| Compound | Symmetry | Theory | Result |
|---|---|---|---|
| Sc3Mg4Al | P4mm | r2SCAN | density 2.44 g/cm^3; formation energy with respect to competing phases 21 meV atom⁻¹; cohesion energy 2.96 eV per atom; electronic density of states at the Fermi level N(EF) 0.49 per eV per atom |
| MgBeSi2N4 | I-4 | r2SCAN | density 3.19 g/cm^3; formation energy with respect to competing phases 92 meV atom⁻¹; cohesion energy 5.54 eV per atom |